{"compound": "LaCeTe₆", "system": "nanosheet, +0.5% biaxial strain in its plane", "method": "r2SCAN", "remark": "doubtful", "DOS within ~0.2 eV of E_F [states/eV per atom]": 0.335, "spin polarization around the Fermi energy [%]": 43.71, "maximum local spin moment [μB]": 0.874}
{"compound": "rock salt columbium carbide", "system": "-0.8% biaxial strain in the (001) plane", "method": "PBE", "DOS within ~0.2 eV of E_F [states/eV per atom]": 0.366, "Fermi velocity averaged over the Fermi surface [10⁵ m/s]": 8.094, "elastic strain energy [meV/atom]": 3.418, "direction-averaged in-plane stress σ_ip (positive for tension) [GPa]": -6.145}
{"compound": "TiHfGe₂Si₂", "space_group": "C2, no. 5", "system": "-0.8% uniaxial strain along [001]", "method": "r2SCAN", "DOS within ~0.2 eV of E_F [states/eV per atom]": 0.319, "elastic strain energy [meV/atom]": 1.036, "stress along the uniaxial loading direction (positive for tension) [GPa]": -2.451}
{"compound": "AuAgIn8", "space_group": "C222", "method": "PBEsol", "remark": "doubtful: the k-mesh, or the interpolation on it, may be too coarse", "DOS within ~0.2 eV of E_F [states/eV per atom]": 0.380}